First-principles data

r2SCAN ΔSCF on r2SCAN+rVV10 geometries run on bare Cu2O(111) surface, surface Cu atom (bonded to O, and to I of the adsorbate; 0.6 Å below the adsorbate-free surface's top heavy atom; one of 2 alike) beside reacted SiH2I2 (split into H2ISi (on Cu and O) and I (on Cu)), adsorption density 0.81 nm⁻² (remark: its lab check passed, but had no case like this; another termination may be more stable; the surface is metastable, as it has a lower form; includes a rearrangement of the slab; its calibration, in a metal, may not carry over; other products may be lower; less sure for a transition metal in a compound) finished: E_B(Cu 2p3/2) (adsorbate-free surface E_vac = 0, calibrated to one experimental line) = 937.81 eV
HISS run on rutile tin dioxide [P42/mnm], Cd substitutional on Sn (Cd_Sn), spin-polarized, total moment 3 μB at charge state +1 and 2 μB at charge state 0, not the lowest-energy structure but a metastable one at charge state 0 (remark: such values missed their lab check) finished: reorganization energy in charge state +1, from the optimized geometry of charge state 0 = 0.66 eV, Huang–Rhys factor on the q = +1 potential energy surface, starting from the q = 0 structure = 12, accepting-mode phonon energy ħΩ for charge state +1, along the +1/0 configuration coordinate = 45 meV, reorganization energy in charge state 0, from the optimized geometry of charge state +1 = 0.74 eV, Huang–Rhys factor on the q = 0 potential energy surface, starting from the q = +1 structure = 13, accepting-mode phonon energy ħΩ for charge state 0, along the +1/0 configuration coordinate = 48 meV